According to optB88-vdW//r2SCAN+rVV10, the reaction C4H12NSi* + NH3 → C4H14N2Si + H* at a full inhibitor layer of bis(dimethylamino)dimethylsilane (bound by SiMe2(NMe2)2 → SiC4H12N* + C2H6N*; 1.3 per nm²) on bare cubic TaN(100), distorted (1.54 nm² cell) (remark: r2SCAN+rVV10 missed its lab check on layers' densities and losses; from a constrained structure, not a true saddle; its electronic state is in doubt; the ideal slab's distortion is peculiar to this cell) has a transition-state energy (relative to the separated reactants) of 1.77 eV.